Task: estimate the r²SCAN result for Ti segregated at the fcc Cu Σ5 (310)[001] symmetric tilt GB (Cu-site substitution, solute areal density 1.24 nm⁻²).
Answer: shortest Ti-Cu distance 2.65 Å and expansion normal to the boundary, relative to the clean one 0.04 Å